DFT results

NiCo2Fe2 (space group I4mm, #107), (100) surface plane, 7.4 Å film; DFT (r2SCAN); magnetic moment per atom 2.06 Bohr magnetons per atom